| compound | symmetry | theory | remark | result |
|---|---|---|---|---|
| CaZn(TeO3)2 | C2/c | r2SCAN+rVV10 | - | magnitude of e²qQ/h at the Zn site 15.9 MHz; highest pure quadrupole resonance frequency of zinc 4.67 MHz; principal EFG component Vzz at the Te site -45.3 ×10²¹ V/m²; asymmetry parameter η of the Te EFG tensor 0.19 |
| Mn3Pd4Ge | I4/mmm, No. 139 | DFT-r2SCAN | - | per-atom electron population of the occupied Mn(3d) states 5.4; EF-referenced center of mass of the occupied Mn 3d partial DOS -3.54 eV; per-atom electron population of the occupied Pd(4d) states 9.4; EF-referenced center of mass of the occupied Pd 4d partial DOS -3.63 eV; per-atom electron population of the occupied Ge(4s) states 1.5; EF-referenced center of mass of the occupied Ge 4s partial DOS -9.18 eV |
| Mg4FeO5 | P-1, No. 2 | r2SCAN+U | - | magnetization M 0.00 μB/atom |
| ZrRhCuIn | F-43m, No. 216 | DFT-r2SCAN | metallic, and in good metals electrons carry most of the heat | bulk-to-shear modulus ratio 3.40; compressional wave velocity 4.82 km/s; transverse acoustic velocity 2.21 km/s; average sound velocity 2.49 km/s; Debye temperature TD 290 K; minimum lattice thermal conductivity 0.78 W/m·K |
| Mg3Pd2Ga9 | Immm | DFT-r2SCAN | - | average Bader volume per Mg atom 6.7 Å3; average Bader volume per Pd atom 20.4 Å3; average Bader volume per Ga atom 19.7 Å3 |
| AgCuO2 | I4122 | r2SCAN shifted to the HSE06 gap | - | calculated absorption onset energy minus bandgap 0.28 eV; direct-transition absorption onset at α = 10 × 10⁴ cm⁻¹ 1.77 eV; α_direct at λ = 589 nm 99 per μm; η_max of an ideal 0.5 μm thick solar cell (direct transitions only) 22.8 % |
| MgGaAlTeSe3 | P1, No. 1 | DFT-HSE06 | - | calculated bandgap 2.85 eV |
| K2Li2PuSe4 | C2/m, No. 12 | r2SCAN+rVV10 | - | average Bader volume per K atom 22.0 Å3; average Bader volume per Li atom 3.6 Å3; average Bader volume per Pu atom 20.1 Å3; average Bader volume per Se atom 39.8 Å3 |
| Ca6Mg5Sn | Cmmm, No. 65 | DFT-r2SCAN | - | formation energy -0.22 eV per atom |
| Cu2Ga2TeSe3 | C2, No. 5 | r2SCAN shifted to the HSE06 gap | - | n at 589 nm along the indicatrix axis 52° from the crystallographic c axis 3.33; index of refraction for b-polarized light (589 nm) 3.38; index of refraction at 25° to the a-axis for a wavelength of 589 nm 3.41 |
| TiMo2Sn | Ama2, No. 40 | DFT-r2SCAN | - | shear modulus G 90.4 GPa; Young's modulus E 235 GPa; Poisson's ratio ν 0.30; density ρ 8.91 g/cc; bulk modulus of elasticity 194 GPa; universal anisotropy 0.32 |
| Ho5Si3B | P63/mcm | DFT-r2SCAN | - | density of states at the Fermi level 0.73 per eV per atom |